[HSE] bixbyite In2O3 (space group Ia-3, #206), Mg-Sn pair (Mg_In–Sn_In), charge +1, spin 1/2, on the In site with 6 O at a mean 2.18 Å and the In site with 6 O at a mean 2.19 Å, about C1 symmetry, nucleus: In with 6 O at 2.11 to 2.29 Å, 2.29 Å from the atom with the most spin (remark: the isotropic part lacks core polarization): A(¹¹⁵In) principal value (smallest in magnitude) = -56.6 MHz, indium-115 hyperfine tensor eigenvalue with the second-largest absolute value = -58.2 MHz, principal ¹¹⁵In hyperfine coupling constant of largest magnitude = -64.4 MHz
[HSE] ZB InP, Fe replacing In (Fe_In), charge -1, spin 2, about D2d symmetry, nucleus: In with 4 P at 2.54 to 2.57 Å, 4.12 Å from the atom with the most spin, mean of 4 alike (remark: the isotropic part lacks core polarization): A(¹¹⁵In) principal value (smallest in magnitude) = 23.0 MHz, indium-115 hyperfine tensor eigenvalue with the second-largest absolute value = 23.2 MHz, principal ¹¹⁵In hyperfine coupling constant of largest magnitude = 26.9 MHz
[HSE] monoclinic Ga2O3, Fe-In pair (Fe_Ga–In_Ga), charge 0, spin 5/2, on the Ga site with 6 O at a mean 2.00 Å and the Ga site with 6 O at a mean 2.00 Å, about C1 symmetry, nucleus: In with 6 O at 2.08 to 2.19 Å, part of the defect, 3.1 Å from the atom with the most spin (remark: the isotropic part lacks core polarization): A(¹¹⁵In) principal value (smallest in magnitude) = 5.39 MHz, indium-115 hyperfine tensor eigenvalue with the second-largest absolute value = 5.75 MHz, principal ¹¹⁵In hyperfine coupling constant of largest magnitude = 7.39 MHz
[HSE] ZnGaInO4 (space group P2/m, #10), Li-Zn pair (Li_Zn–Zn_Ga), Ga and Zn ordered in rows, charge -1, spin 1/2, about C1 symmetry, nucleus: In with 6 O at 2.14 to 2.25 Å, 3.11 Å from the atom with the most spin (remark: the isotropic part lacks core polarization): A(¹¹⁵In) principal value (smallest in magnitude) = -20.6 MHz, indium-115 hyperfine tensor eigenvalue with the second-largest absolute value = -20.7 MHz, principal ¹¹⁵In hyperfine coupling constant of largest magnitude = -21.9 MHz